Calculated properties

r²SCAN ΔSCF on r²SCAN+rVV10 geometries gives a surface Al atom (bonded to F and 4 O; 2.0 Å below the surface's top heavy atom) of amorphous Al2O3 with 7.2 F per nm² (remark: its lab check passed, but had no case like this; one small patch, and a learned potential made the glass; the surface is metastable, as it has a lower form) an Al 2p3/2 CLS relative to the substrate component of 0.92 eV, an Al 2p3/2 initial-state shift vs. the substrate line of 0.64 eV and an Al 2p3/2 XPS shift due to final-state effects, measured from the substrate's own peak of 0.28 eV.